Simulation summary

Crystal	Space group	Case	Functional	Result
AlB2-type LuB2	-	-	LDA	density of states within about 0.2 eV of the Fermi energy 0.288 states/eV per atom; mean carrier speed at the Fermi energy 6.880 10⁵ m/s
tetragonal VWC	I-4m2, #119	-	PBEsol	density of states within about 0.2 eV of the Fermi energy 0.657 states/eV per atom; arithmetic mean of the Voigt and Reuss shear moduli 140.5 GPa; isotropic Young's modulus in the Voigt–Reuss–Hill (VRH) scheme 354.8 GPa; elastic constant C11 615.3 GPa; elastic constant C12 130.4 GPa; elastic constant C13 150.6 GPa
γ-CuTi-type ZrAg	-	under uniaxial strain of +3.6% in the [110] direction, other dimensions fixed	LDA (VWN)	density of states within about 0.2 eV of the Fermi energy 0.584 states/eV per atom; mean carrier speed at the Fermi energy 4.602 10⁵ m/s
HfRh3	Pm-3m	-2.4% biaxial strain in the (001) plane	r2SCAN	density of states within about 0.2 eV of the Fermi energy 0.803 states/eV per atom; mean carrier speed at the Fermi energy 4.668 10⁵ m/s; Drude ħω_p (rms average over x, y and z) 6.228 eV; unscreened plasma energy in the basal plane 6.317 eV; unscreened plasma frequency along c 6.044 eV; ρ_0λ averaged over transport directions 7.280 10⁻¹⁶ Ω m²